- monoclinic ordered In2S0.5Se0.5Te2 (space group #12): PBE+D3(BJ) mean distance from the In site to its 6 nearest neighbours 2.910 Å
- monoclinic InNbO4 (space group #12): PBEsol mean distance from the In site to its 6 nearest neighbours 2.177 Å
- monoclinic InScSi2O7 (space group #5): PBEsol mean distance from the In site to its 6 nearest neighbours 2.180 Å
- monoclinic ordered In2S1.5Te1.5 (space group #12): PBE+D3(BJ) mean distance from the In site to its 6 nearest neighbours 2.851 Å